First-principles data

| Compound | Symmetry | Case | Theory | Remark | Result |
|---|---|---|---|---|---|
| CH<sub>2</sub>NH adsorbed on the Al-terminated Al<sub>3</sub>Ti(110) surface | - | - | optB88-vdW//rev-vdW-DF2 | the same calculation in rev-vdW-DF2 missed its lab check on binding energies | ΔG<sub>ads</sub> (harmonic approximation, 200 °C, 10 Pa) -0.30 eV; ΔG<sub>ads</sub> (harmonic approximation, 300 °C, 10 Pa) -0.03 eV; ΔG<sub>ads</sub> (harmonic approximation, 400 °C, 10 Pa) 0.24 eV |
| fourth transition state in the aqueous cleavage of the Si-N bond of Si(NH2)(OH)2-NHSiH3 (a cluster model of silicon nitride) by HF | - | 3 further explicit waters, etchant at 1 mol/L, associative path; at this point: Si-N breaks | ωB97M-V/SMD//B3LYP-D4 | - | Wiberg bond index (WBI) for the Si-N bond to the departing group 0.20; intrinsic atomic orbital (IAO) charge on the Si center 1.88 e; IAO atomic charge on the departing N atom -0.97 e |
| amorphous InGaZnO4 of low density (4.75 g/cm³) | - | Zn atom (bonded to 4 O; to 3 O without the defect; 2.55 Å from the defect) at interstitial H (charge -1; as a hydroxyl; nearest metals Ga at 2.4 Å, Zn at 2.6 Å, In at 2.8 Å, Zn at 3.3 Å and Zn at 3.4 Å) | HSE06 on r2SCAN geometries | such values missed their lab check; a learned potential made the glass; metals trap two of the electrons, and in HSE06 such forms are almost never as stable as charge +1; includes a lasting rearrangement of the glass | electric quadrupole interaction constant C_Q(⁶⁷Zn) -41.5 MHz |
| scandium–niobium neutral-atom pair in isolation | - | lowest-energy state found, zero impact parameter, as a function of c.m. collision energy | scalar-relativistic MP2 | not checked against measurements | distance of closest approach r<sub>0</sub> at E = 30 eV 1.276 Å; distance of closest approach r<sub>0</sub> at E = 100 eV 1.031 Å; distance of closest approach r<sub>0</sub> at E = 300 eV 0.805 Å; distance of closest approach r<sub>0</sub> at E = 1000 eV 0.572 Å |
| aqueous cleavage of the B-O bond of [B(OH)2F-OSiH3]⁻ (a cluster model of borosilicate glass) by water | - | 3 further explicit waters, in pure water, dissociative path | ωB97M-V/SMD//B3LYP-D4 | this method missed its lab check | maximum Gibbs energy rise from the reactants or any minimum to a later transition state at 25 °C 64.5 kJ/mol; common logarithm of the transition-state theory (TST) rate per bond per second in pure water at 25 °C 1.5 |
| dissociation of IF<sub>6</sub>⁻ into IF<sub>5</sub>⁻ and F in the gas phase | - | - | ωB97M-V//ωB97X-D3(BJ) | not checked against measurements | dissociation energy at 0 K 3.70 eV |
| phosphorus in place of an tungsten atom in amorphous W<sub>2</sub>N | - | mean across local environments, one per site | r²SCAN | not checked against measurements; a learned potential made the glass | substitution energy with bulk P and bulk W as reference states -0.53 eV |
| calcium fluoride | Fm-3m, cubic | S<sub>F</sub> defect, using elemental reference phases for the atomic chemical potentials | r2SCAN with HSE06 band edges | not checked against measurements | formation energy for E<sub>F</sub> in the middle of the band gap 7.49 eV; most stable charge state with the Fermi level at midgap 0.00 e |
| gallium nitride | - | B<sub>Ga</sub>-Vac<sub>Ga</sub> complex, charge 0, spin 3/2, about C1 symmetry, nucleus: Ga with 4 N at 1.92 to 1.95 Å, 5.44 Å from the atom with the most spin | DD-PBE0 on HSE06 geometries | the isotropic part lacks core polarization | ⁶⁹Ga isotropic hyperfine coupling -32.5 MHz; anisotropic part (A∥ − a<sub>iso</sub>)/2 of the ⁶⁹Ga hyperfine interaction -0.30 MHz |
| the reaction Al(CH3CH(CH2)CH3)Cl* → AlCl* + CH3CH(CH2)CH3* on Al/Ni-terminated NiAl(110) | - | - | r2SCAN+rVV10//rev-vdW-DF2 | this method puts whole depositions too far uphill | ΔE<sub>r</sub> (each adsorbed species calculated separately) 0.51 eV |
| methylated a-SiO<sub>2</sub> slab modeling SiOCH, bearing 2.8 Si-CH<sub>3</sub> groups and 1.4 OH groups per nm² | - | reaction O-H* + Ta(NMe2)5 → O-Ta(NMe2)4* + HNMe2 (Ta(NMe2)5 = pentakis(dimethylamido)tantalum) at a full inhibitor layer of bis(dimethylamino)dimethylsilane (bound by SiMe2(NMe2)2 + H* → SiC4H12N* + C2H7N; 0.7 per nm²), 1.45 nm² surface unit cell | rev-vdW-DF2//r2SCAN+rVV10 | not checked against measurements; one patch of a glass that a learned potential made; the slab may have a lower form | ΔE<sub>r</sub> for forming the adsorbed products from the non-interacting reactants -0.78 eV; overall reaction energy, separated reactants to separated products -0.50 eV |
| WOCl<sub>4</sub> on a suspended single layer of MoS<sub>2</sub> | - | adsorbed as the whole molecule, 0.72 per square nanometre | HSE06-D3//r2SCAN+rVV10 | not checked against measurements | E<sub>slab</sub>+ads − E<sub>slab</sub> − E<sub>ads</sub>,free -0.93 eV |
| 180° domain wall on (010) in polar orthorhombic (Pca21) Zr<sub>0.75</sub>Hf<sub>0.25</sub>O<sub>2</sub> | - | with the tetragonal pattern kept and the polar layers shifted by half a cell, cations ordered with one Hf in each 12-atom cell | HSE06 on r2SCAN+rVV10 geometries | not checked against measurements; the cell's two walls differ | E<sub>DW</sub> 269.7 mJ/m²; energy barrier for collective wall migration by one step (O remains in its cation tetrahedron) 70.3 mJ/m² |
| tetragonal lead titanate | - | Mg<sub>i</sub> defect | HSE06 | a lower state may be missing; a further charge may be stable; this method missed its lab check | highest stable charge state 2 e; lowest stable defect charge state 0.00 e |
| dissociative (e, 2e) ionisation of an isolated Sr(allyl) molecule into allyl⁺ and atomic strontium | - | - | ωB97M-V//ωB97X-D3(BJ) | not checked against measurements | reaction threshold energy from thermochemistry at 0 K 9.46 eV |
| monoclinic zirconia | - | Si<sub>Zr</sub> defect, charge 0, C1 symmetry, local vibrational mode: the 3rd highest of 3 | HSE06 at r2SCAN's lattice | its lab check passed, but had no case like this; the structure may be metastable in r2SCAN; may lie within the host's longitudinal optical band | harmonic vibrational frequency 852 cm^-1 |